Calculated properties

formula & system & method & remark & result \\
\hline
MgZnO$_2$ in space group Pmc2₁ with 3.12% Ga substitution on the Mg sublattice, 6.6×10²⁰ cm⁻³ & periodically doped ordered alloy, neutral impurities, r2SCAN cell parameters from before doping, excluding SOC & LAK on r²SCAN geometries & the same calculation in HSE06 missed its lab check & ε$_F$ − ε$_v$ 3.506 eV; energy upshift ΔE of the fundamental absorption edge 0.657 eV; electron optical mass 0.443 mₑ; bare free-carrier plasmon energy 1.44 eV \\
lanthanum-doped P6₃mc ZnO with 1.39% substitution on the zinc sublattice (5.9×10²⁰ dopant atoms/cm³) & periodically repeated neutral dopants, lattice constants fixed at the undoped r2SCAN values, no SOC & LAK on r²SCAN geometries & the same calculation in HSE06 missed its lab check & ε$_F$ − ε$_v$ 2.321 eV; energy upshift ΔE of the fundamental absorption edge 0.946 eV; electron optical mass 0.402 mₑ; bare free-carrier plasmon energy 1.42 eV \\
tungsten-doped c-SrTiO$_3$ (Pm-3m) (W on 6.25% of Ti sites, 1.0×10²¹ W atoms per cm³) & periodically repeated neutral dopants, lattice constants fixed at the undoped r2SCAN values, no SOC & LAK on r²SCAN geometries & the same calculation in HSE06 missed its lab check & ε$_F$ − ε$_v$ 2.829 eV; electron optical mass 0.801 mₑ; bare free-carrier plasmon energy 1.90 eV \\
α-Ga$_2$O$_3$ (R-3c) with 1.56 at.% of the Ga sublattice occupied by Hf (6.5×10^20 cm^-3) & periodically repeated neutral dopants, lattice constants fixed at the undoped r2SCAN values, no SOC & TASK on r²SCAN geometries & the same calculation in HSE06 missed its lab check & ε$_F$ − ε$_v$ 5.425 eV; electron optical mass 0.392 mₑ; bare free-carrier plasmon energy 1.51 eV \\
GaSb (F-43m) with 6.25% of the Ga atoms replaced by Sn (1.1×10²¹ cm⁻³) & periodic impurity array (q = 0), undoped r2SCAN+rVV10 latt. params., w/o SOC & LAK on r²SCAN geometries & the same calculation in HSE06 missed its lab check; the sampled k-points may miss some valleys & ε$_F$ − ε$_v$ 1.254 eV; energy upshift ΔE of the fundamental absorption edge 0.548 eV; electron optical mass 0.211 mₑ; bare free-carrier plasmon energy 2.68 eV \\